Calculated properties

With HSE06 on r²SCAN+rVV10 geometries, we obtain for Al- and P-codoped o-Hf₀.₅Zr₀.₅O₂ (Pca2₁), Al at 3.12% and P at 3.12% of the cation sublattice (fully relaxed at zero stress, one Hf₁₅Zr₁₅AlPO₆₄ special quasirandom structure, uniform switching path that exchanges the polar and spacer layers) (remark: the band's highest image may be no saddle; another path to the same state is lower) a calculated band gap (at the transition state) of 5.67 eV. Calculations on the gas-phase dissociative ionization e⁻ + PdF(hfac) → Pd(hfac)⁺ + F + 2 e⁻ (hfac: hexafluoroacetylacetonato) with PBE0-D3(BJ)//ωB97X-D3(BJ) (remark: not checked against measurements) yield a thermochemical threshold energy at 0 K of 11.82 eV.